DFT results

Compound	Space group	Case	Functional	Result
Sc5Ag4In	P4/mmm	(110) surface, 7.2 Å film	DFT-r2SCAN	density of states within about 0.2 eV of the Fermi level 1.002 states/eV per atom
MgNbCo2	Fm-3m	(110) surface, 8.4 Å film	DFT-PBEsol	density of states within about 0.2 eV of the Fermi level 0.885 states/eV per atom; largest spin moment on one atom 0.000 μB
WNiSi	-	(001) film, about 10 Å thick (on the ordered crystal's own axes), with Mo for the outermost W	DFT-r2SCAN	density of states within about 0.2 eV of the Fermi level 0.583 states/eV per atom
(100)-oriented La5CoAu2 surface	Pbam	4.5 Å thick film	DFT-HSE06	density of states within about 0.2 eV of the Fermi level 0.958 states/eV per atom